DFT results

When Al8Mn3ZnO16 in P-4m2, no. 115 is calculated with r2SCAN+U, the bulk elastic modulus is 203 GPa.
We ran r2SCAN on Ta2CSe in R-3m, no. 166 and found that its bulk elastic modulus is 77 GPa.
When Zr2ScTlSe6 in P-31m, no. 162 is calculated with r2SCAN, the bulk elastic modulus is 26 GPa.
We ran r2SCAN on CrSnF7 in Imma and found that its bulk elastic modulus is 32 GPa.
When Bi10Se3 in R-3m, no. 166 is calculated with r2SCAN+rVV10, the bulk elastic modulus is 34 GPa.
We ran r2SCAN on AlHgNb6 in P4/nmm, no. 129 and found that its bulk elastic modulus is 148 GPa.
When Mo2N in I41/amd is calculated with r2SCAN, the bulk elastic modulus is 320 GPa. Experiment gives Mo2N (phase not stated) a bulk modulus of 301 GPa.
We ran r2SCAN+U on La4FeGa3O12 in R-3c and found that its bulk elastic modulus is 186 GPa.
We ran r2SCAN on W3Tc7CoSi5 in R3m and found that its bulk elastic modulus is 281 GPa.
When Os4WHfSc2 in R-3m, no. 166 is calculated with r2SCAN, the bulk elastic modulus is 239 GPa.
When MnKS2 in C2/c, no. 15 is calculated with r2SCAN, the bulk elastic modulus is 15 GPa.
When Al2ZnRh in I4/mmm, no. 139 is calculated with r2SCAN, the bulk elastic modulus is 153 GPa.
When Ta2Ru4SnGe in P-3m1 is calculated with r2SCAN, the bulk elastic modulus is 226 GPa.
We ran r2SCAN+rVV10 on Al2NiZn2F14 in P-3, no. 147 and found that its bulk elastic modulus is 28 GPa.
When ZnCr2Ti2Si7 in C2/c, no. 15 is calculated with r2SCAN, the bulk elastic modulus is 135 GPa.
We ran r2SCAN on ThTaN3 in Pnma and found that its bulk elastic modulus is 257 GPa.
When In6Se7 in P21/m, no. 11 is calculated with r2SCAN+rVV10, the bulk elastic modulus is 42 GPa.
We ran r2SCAN+rVV10 on Nb2TaMg in P4/nmm, no. 129 and found that its bulk elastic modulus is 106 GPa.
When Mo8Si15P in P4mm, no. 99 is calculated with r2SCAN, the bulk elastic modulus is 217 GPa.
When Be4Te3Se in I-42m is calculated with r2SCAN, the bulk elastic modulus is 64 GPa.
We ran r2SCAN on Cr8Y7O24 in Cm, no. 8 and found that its bulk elastic modulus is 200 GPa.
When TiTaW2C4 in R-3m is calculated with PBEsol, the bulk elastic modulus is 350 GPa.
When GeSi in P-3m1 is calculated with r2SCAN, the bulk elastic modulus is 84 GPa.
We ran r2SCAN on Au6Ti2Hf in Immm, no. 71 and found that its bulk elastic modulus is 163 GPa.